Computed values

r2SCAN predicts that θ-CuAl2 (112)[1-10] STGB containing Ag substituted for Al (with 1.21 solute atoms per square nanometre) (remark: may include another fault beside the boundary; a lower structure may exist) has a closest Ag-Cu approach of 2.67 Å, a closest Ag-Al approach of 2.70 Å and a normal expansion relative to the clean grain boundary of 0.00 Å.